Simulation summary

Compound & Symmetry & Case & Method & Remark & Result & expt. \\
\hline
AsSe2 & C2/m & - & DFT-r2SCAN & doubtful: it includes the strain energy of another functional's geometry & energy of formation -0.07 eV/atom & - \\
chalcopyrite silver aluminum telluride & - & Ir on the Ag site, 1 in every 10 substituted & DFT-PBEsol & - & substitution energy 2.43 eV & - \\
HfTiCu2Ge4 & P4mm & neutral Ti vacancy, 32-atom cell, from the pure elements & r²SCAN+SOC & doubtful: it includes the strain energy of another functional's geometry & defect formation energy 3.19 eV & - \\
cotunnite hafnium oxide & Pnma & Lu on the Hf site, 1 in every 8 substituted & DFT-HSE06 & doubtful: it includes the strain energy of another functional's geometry & substitution energy 3.47 eV & - \\
Sn2AsTe & P-3m1 & neutral Sn vacancy (next to 6 As), 36-atom cell & DFT-PBEsol & - & density of states within about 0.4 eV of the Fermi level 0.440 states/eV per atom & - \\
Ti2Hf2MoC5 & R-3m & neutral C vacancy (next to 3 Hf and 3 Mo), 40-atom simulation cell, with respect to the elemental phases & PET-OMat-S (machine-learned potential) & - & defect formation energy 0.29 eV & - \\
Ba4Ca2FeRuSe12 & C2/m & - & PET-OMat-S (machine-learned potential) & - & shear modulus (Hill average) 14.86 GPa; Young's modulus (Hill average) 40.00 GPa; highest zone-centre vibration of the computed cell 254.4 cm⁻¹; Poisson's ratio (Hill average) 0.346; longitudinal speed of sound in a polycrystal 3.537 km/s; transverse speed of sound in a polycrystal 1.715 km/s & - \\
AuNiSb & F-43m & (110) face, d_slab = 10.6 Å & HISS+SOC & - & calculated band gap 0.00 eV & - \\
ZrV2O7 & Pa-3 & Sb substituting for Zr, 1 in 4 & DFT-HSE06 & - & calculated widest gap near the Fermi level 3.590 eV; calculated gap between filled and empty levels 0.000 eV & undoped ZrV2O7 (Pa-3): optical gap 2.05 eV (ceramic, 298 K, UV-vis absorption) \\
Ca5Ga & P4/mmm & (110) face, d_slab = 10.6 Å & vdW-DF3-opt2 & - & calculated band gap 0.00 eV & - \\
InSeO3F & P-1 & (010) face, d_slab = 12.4 Å & SevenNet-0 (machine-learned potential) & - & surface energy 0.35 J/m2 & - \\
PdIn2 & Fddd & (010) face, d_slab = 4.9 Å & r²SCAN+SOC & doubtful: it includes the strain energy of another functional's geometry & surface energy 0.84 J/m2 & - \\
Zr6Al2P & P-62m & neutral Zr interstitial, 27-atom cell & r²SCAN+D3(BJ) & - & density of states within about 0.4 eV of the Fermi level 0.771 states/eV per atom & - \\
NaBaAgSnS4 & I-4 & neutral Sn vacancy, 32 atoms per supercell & DFT-HSE06 & - & calculated widest gap near the Fermi level 1.106 eV; calculated gap between filled and empty levels 0.829 eV; net spin moment of the cell 4 μB; largest spin moment on one atom 0.335 μB & - \\
YbCu2Si2 & I4/mmm & (100) face, d_slab = 3.9 Å & v2-sregTM & doubtful & density of states within about 0.2 eV of the Fermi level 0.589 states/eV per atom & - \\
LaY4In5 & P4/mmm & Zr on the Y site (site 1 of 2), 1 in every 16 substituted & DFT-r2SCAN & - & density of states within about 0.4 eV of the Fermi level 0.584 states/eV per atom & - \\